DFT results

## monoclinic ZrO2 (P21/c), C on O's site next to Ti on Zr's site, charge -1, spin 1/2, on the O site with 4 Zr at a mean 2.21 Å, about C1 symmetry, nucleus: Zr with 6 O at 2.04 to 2.32 Å and 1 C at 2.26 Å, 2.26 Å from the atom with the most spin
DD-PBE0 on HSE06 geometries results
remark: hardly checked against measurements for such a metal; this charge is never the stable one; the isotropic part is numerically unsure by about 3 MHz; the isotropic part lacks core polarization
⁹¹Zr isotropic hyperfine coupling constant: -24.4 MHz